Simulation summary

At the HISS level, the nitrogen-on-oxygen substitutional defect in InGaZnO4 (amorphous, low density, 4.75 g/cm³) (at the oxygen site bound to gallium at 1.83 and 1.85 Å and to zinc at 1.90 Å before defect formation) (remark: a learned potential made the glass; not checked against measurements, and a related check on crystals missed; a single hole may be bound too weakly; one site in one model; includes a lasting rearrangement of the glass) shows a transition level below conduction band (+1/0) of 2.03 eV and a transition level above valence band (+1/0) of 1.43 eV.